DFT results

When Ga₂Zn₂MgBa (space group P3̄m1) is calculated with r²SCAN, the e-ph resistivity at room temperature (I ∥ ab) is 24.42 μΩ·cm, the phonon-induced electrical resistivity in the c direction at room temperature is 50.32 μΩ·cm, the λe-ph is 0.596 and the mean free path le of conduction electrons at room temperature is 5.936 nm. When Al₃Cu₃Ag₂ (space group R32) is calculated with OFR2, the density of states N(E) averaged over approximately EF ± 0.2 eV is 0.317 states/eV per atom.